Computed values

cubic IrPt3 (Pm-3m), nickel substitutional on iridium, 1 in 8 / WC / density of states within about 0.4 eV of the Fermi energy 1.469 states/eV per atom
cubic Ni6Zn2C (Fm-3m), neutral nickel on the zinc site, 36-atom cell / r2SCAN meta-GGA / density of states within about 0.4 eV of the Fermi energy 0.571 states/eV per atom / electron spin polarization in an energy window around EF -20.29 % / total magnetization of the cell 1.86 Bohr magnetons / largest local spin magnetic moment μ_spin 0.990 Bohr magnetons
TiRh2Al8 (Immm) / MS-PBEl / density of states within about 0.4 eV of the Fermi energy 0.340 states/eV per atom
monoclinic Pd3AuTe8 (C2/m), neutral palladium monovacancy (site 2 of 2), 36-atom cell / DFT-LDA / density of states within about 0.4 eV of the Fermi energy 0.516 states/eV per atom
Mg7YZn5 (C2), Ga substituting for Zn (12-fold site), 1 in 10 / SOGGA / density of states within about 0.4 eV of the Fermi energy 0.314 states/eV per atom
1T-PtSe2 (P-3m1) / MS1 / density of states within about 0.4 eV of the Fermi energy 0.257 states/eV per atom
tetragonal TiAlN (I-4m2), zirconium substitutional on titanium, 1 in 10 / GGA-PBEsol / density of states within about 0.4 eV of the Fermi energy 0.545 states/eV per atom
tetragonal Ba2Au3Sn4As (P-4m2), neutral gold on the tin site (site 1 of 3), 30-atom cell / SG4 / density of states within about 0.4 eV of the Fermi energy 0.447 states/eV per atom
hexagonal Mg3Hf3Zr (P63/m), neutral zirconium on the magnesium site, 28-atom cell / r2SCAN meta-GGA / density of states within about 0.4 eV of the Fermi energy 0.806 states/eV per atom
tetragonal Ba2CaMg3 (P4/mmm) / optB86b-vdW / density of states within about 0.4 eV of the Fermi energy 0.947 states/eV per atom
hexagonal Zr5ZnSn3 (P63/mcm) / HSE06 hybrid DFT / density of states within about 0.4 eV of the Fermi energy 0.580 states/eV per atom
rhombohedral Ge2BiGaTe5 (R3m), neutral bismuth interstitial, 36-atom cell / OFR2 / density of states within about 0.4 eV of the Fermi energy 0.326 states/eV per atom